| Compound | Space group | Case | Functional | Calculated electronic band gap [eV] | observed |
|---|---|---|---|---|---|
| Sb4SeS2 | R-3m | - | r2SCAN+rVV10 | 0.00 | - |
| TiWAl10 | P312 | +1.5% biaxial strain parallel to (0001) | rVV10 | 0.00 | - |
| RbNaZn3O4 | Cm | - | HSE06 hybrid DFT | 2.90 | - |
| LaEuAg2Cu2Ge4 | C222 | fixed SrEuAg2Cu2Ge4 cell | HSEsol | 0.00 | - |
| Sr2CdF6 | Cmce | - | r2SCANh | 6.31 | - |
| SrSnO3 (strontium stannate) | Imma | under 7.5 GPa | HSE06 hybrid DFT | 4.02 | SrSnO3 (perovskite, Pnma) at ambient pressure: optical gap 4.06 eV |
| HfMo3Cr2N6 | P3m1 | - | SG4 | 0.00 | - |
| RbTlCu4Cl4I2 | Pm | - | HSE06 hybrid DFT | 3.61 | - |
| GaAl3SbAs3 | P3m1 | +2.4% biaxial strain parallel to (0001) | WC | 0.00 | - |
| CsK2TlCl4 | P2/m | +1.5% biaxial strain parallel to (010) | SCAN | 4.43 | - |
| Tl2Ni3Se4 | Fmmm | - | rMGGAC | 0.30 | - |
| MoPt2Se5Te | Cm | - | r2SCANh | 0.52 | - |